Calculated properties

r²SCAN gives Ir2MgO9Sr3 [P-3m1, #164] an average net Bader charge per Sr atom of 1.64 e, an average net Bader charge per Mg atom of 1.77 e, an average net Bader charge per Ir atom of 2.05 e and an average net Bader charge per O atom of -1.20 e. r²SCAN gives Ac4LaN5 [I4, #79] a minimum lanthanum–nitrogen bond distance d_min of 2.39 Å and a minimum actinium–nitrogen bond distance d_min of 2.57 Å. r²SCAN + SOC predicts that Fe5GeRh6 [P2/m, #10] has a MAE/V of 0.082 MJ/m³, a magnetocrystalline anisotropy energy of 0.016 meV per magnetic atom, an anisotropy field of 0.13 T, a magnetic hardness parameter κ of 0.21, a theoretical limit of the magnetic energy product (BH)_max of 149 kJ/m³ and a μ₀M_spin of 1.54 T. r²SCAN predicts that CaIr4In2Sn4 [I-42m] has a 5s orbital population per Sn atom (occupied states) of 1.4, a centroid of the occupied Sn 5s PDOS (EF = 0) of -7.51 eV, a 5p orbital population per Sn atom (occupied states) of 2.6 and a centroid of the occupied Sn 5p PDOS (EF = 0) of -3.20 eV. r²SCAN gives CoRh [P4/mmm, #123] an on-site magnetic moment m_Co of 2.25 μ_B and an on-site magnetic moment m_Rh of 0.92 μ_B. r²SCAN+rVV10 gives CuSbSr [P-6m2, #187] a Cu NQCC (absolute value) of 44.7 MHz, a highest NQR transition frequency for Cu of 22.4 MHz, an electric field gradient Vzz at Sb of -6.14 ×10²¹ V/m², a quadrupole asymmetry parameter for antimony of 0.00, a Sb NQCC (absolute value) of 80.6 MHz and a highest NQR transition frequency for Sb of 24.2 MHz. r²SCAN gives BiCaO6Rh2 [R3, #146] a d ln μ/d ln V of the magnetic moment μ of 11.7 and a bulk modulus under hydrostatic loading of 140 GPa. r²SCAN+rVV10 shifted to the HSE06 gap predicts that RbKHgO [Imm2] has a zero-frequency electronic refractive index of 2.21, a high-frequency dielectric constant of 4.89, a RI at 589 nm of 2.00, a birefringence in the long-wavelength limit of 0.298, a birefringence at 589 nm of 1.194 and a direct absorption onset at α = 1 μm⁻¹ of 1.76 eV. r²SCAN gives CaBiO3 [Pnma] a ρλ product along the least favorable axis of 504 ×10⁻¹⁶ Ω m². r²SCAN gives Y2Ni12P7 [P-6] a bare intraband plasma frequency ħω_p of 1.94 eV, a minimum principal-axis bare plasma energy ħω_p,min of 1.24 eV, a first (lowest) plasmon energy of 19.93 eV, a plasmonic FOM (−Re ε/Im ε) at 633 nm of 0.00, an opaque-surface solar absorptance α_sol of 46 % and a visible light transmittance of a 10 nm film of 33 %. r²SCAN gives AsAuPd2 [Cmcm, #63] a 4d orbital population per Pd atom (occupied states) of 9.2, a centroid of the occupied Pd 4d PDOS (EF = 0) of -3.26 eV, a 5d orbital population per Au atom (occupied states) of 9.7, a centroid of the occupied Au 5d PDOS (EF = 0) of -4.25 eV, a 4s orbital population per As atom (occupied states) of 1.7 and a centroid of the occupied As 4s PDOS (EF = 0) of -11.80 eV. r²SCAN predicts that ClCuO2Pb [Cmcm, #63] has an effective electron mass in the a direction of 1.9 mₑ, an electron mass parallel to the c-axis of 2.4 mₑ and an electron effective mass me* along the b direction of 23 mₑ. r²SCAN predicts that Nb2O3F3 [R-3m] has a 4d orbital population per Nb atom (occupied states) of 2.6, a centroid of the occupied Nb 4d PDOS (EF = 0) of -6.23 eV, a 2p orbital population per O atom (occupied states) of 4.7, a centroid of the occupied O 2p PDOS (EF = 0) of -5.73 eV, a 2p orbital population per F atom (occupied states) of 5.6 and a centroid of the occupied F 2p PDOS (EF = 0) of -7.16 eV. r²SCAN+rVV10 predicts that Ca6IrTe2 [P-62m, #189] has a shear elastic modulus of 24.0 GPa, a Young modulus of 59.8 GPa, a transverse contraction ratio of 0.24, a D_calc of 4.33 g cm⁻³, a bulk modulus under hydrostatic loading of 38.8 GPa and a Ranganathan–Ostoja-Starzewski anisotropy index of 0.24. r²SCAN predicts that Sc2RuIn3 [P63/mmc] has a saturation magnetization of 0.061 T and a spin polarization of the density of states at the Fermi level of 22 %. r²SCAN gives TlBi(SO4)2 [R-3] a splitting of the top two valence bands of 0.44 eV. r²SCAN predicts that Sc2Ni2Sn [P4/mbm] has a formation energy per atom of -0.59 eV per atom. r²SCAN+rVV10 predicts that Br5Ho4Ru [P4_2/nnm, #134] has a formation energy per atom of -1.62 eV per atom. r²SCAN+rVV10 gives C15H14Br2N2O3 [P-1, #2] a formation energy per atom of -0.16 eV per atom. r²SCAN+U gives FeMg30O32V [P4/mmm, #123] a DOS effective mass md* of the conduction band of 20 mₑ, a CB effective density of states at 300 K of 2.3e+21 cm^-3, an energy separation to the next conduction band of the same spin of 0.00 eV, an energy offset to the CBM of the other spin channel of 0.13 eV, a hole DOS mass mdh of 22 mₑ and an effective DOS Nv (T = 300 K) of 2.6e+21 cm^-3. r²SCAN+rVV10 shifted to the HSE06 gap predicts that CuNpSe3Tl [Cmcm, #63] has a calculated absorption onset relative to the band gap of 0.27 eV, a direct absorption onset at α = 10 μm⁻¹ of 1.99 eV, an α_direct at λ = 589 nm of 15 per μm and a maximum theoretical PV efficiency for a 0.5-micrometer-thick absorber (direct absorption only) of 23.8 %. r²SCAN+rVV10 predicts that InPu3Rb3S8 [R-3m, #166] has a 4p orbital population per Rb atom (occupied states) of 6.0, a centroid of the occupied Rb 4p PDOS (EF = 0) of -11.44 eV, a 5s orbital population per In atom (occupied states) of 0.9, a centroid of the occupied In 5s PDOS (EF = 0) of -6.52 eV, a 5p orbital population per In atom (occupied states) of 1.5 and a 6d orbital population per Pu atom (occupied states) of 2.1. r²SCAN+U+rVV10 predicts that Rb2NaCrCl6 [Fm-3m] has an energy above the convex hull of 0.0 meV per atom and a D_calc of 3.00 g cm⁻³. r²SCAN+rVV10 predicts that Se3SnTe [P6_3mc, #186] has an average net Bader charge per Sn atom of 0.89 e, an average net Bader charge per Te atom of 0.80 e and an average net Bader charge per Se atom of -0.56 e.